Simulation summary

zinc blende GaAs in F-43m, vacancy–Zn defect pair (Va_As–Zn_Ga), charge -1, spin 1/2, about Cs symmetry, nucleus: Ga with 3 As at 2.49 Å, with the most spin by DD-PBE0 on HSE06 geometries (remark: this charge is never the stable one; the isotropic part lacks core polarization) → A_iso(⁶⁹Ga) 2005 MHz, ⁶⁹Ga anisotropic hyperfine parameter b (A∥ = a + 2b) 61.3 MHz
zinc blende GaP in F-43m, H–Si defect pair (H_i–Si_Ga), charge +1, spin 1/2, about C3v symmetry, nucleus: Ga with 4 P at 2.34 to 2.35 Å, 2.34 Å from the atom with the most spin, mean of 3 alike by r²SCAN on HSE06 geometries (remark: this charge is never the stable one; the isotropic part lacks core polarization; in a test radical the isotropic part was over 25% off the all-electron value) → A_iso(⁶⁹Ga) -28.3 MHz, ⁶⁹Ga anisotropic hyperfine parameter b (A∥ = a + 2b) -2.13 MHz